Calculated properties

Hf2Sn2S5Se3 (P3m1), neutral Hf interstitial, 48-atom cell by LDA (remark: doubtful) → total magnetic moment per cell 0.016 μB
ordered In₀.₇₅Ga₀.₂₅Se (Cm, no. 8), Pb substituting for In (PbIn) (site 3 of 3), on 1 of 12 sublattice sites by r2SCAN+rVV10 (remark: doubtful) → total magnetic moment per cell 0.111 μB, maximum site-projected spin moment 0.014 μB
CsKSiH₆ (F4̄3m, no. 216), neutral Cs vacancy (VCs), 72-atom supercell by PBEsol (remark: doubtful) → total magnetic moment per cell 0.223 μB, maximum site-projected spin moment 0.006 μB
W2CrSe4Te2 (P3m1), N substituting for Se (site 1 of 4), 1 in 16 by v2-sregTM → total magnetic moment per cell 8.93 μB, maximum site-projected spin moment 2.585 μB